crystal	symmetry	theory	calculated Kane parameter Ep for the transition across the lowest direct bandgap [eV]
Sn2SbSF5	Pm	r²SCAN	0.76